DFT results

According to r2SCAN+rVV10, a bilayer of WSSe (S-W-Se from the bottom) on WSSe (Se-W-S from the bottom) sliding from AbA BcB to AbA CaC stacking (sites lettered from the bottom, anions in capitals) (remark: not checked against measurements) has a sliding barrier per area of 1.680 meV/Å², a peak interlayer shear stress of 455 MPa, a 2D elastic constant C11 of one layer of 145.4 N/m and a 2D elastic constant C12 of one layer of 30.0 N/m.